First-principles data

## hexagonal Co4NiCu (space group P-6), Cu-site Zn, 1 in 6
PET-OMat-S (machine-learned potential) results
substitution energy: -0.29 eV